When gaseous Zn(SiMe3)⁺ (singlet, cation of: (trimethylsilyl)zinc) is calculated with ωB97X-D3(BJ), the R_Zn–Si is 2.574 Å.
We ran ωB97X-D3(BJ) on gaseous Zn(SiMe3)⁻ (singlet, anion of: (trimethylsilyl)zinc) and found that its R_Zn–Si is 2.681 Å.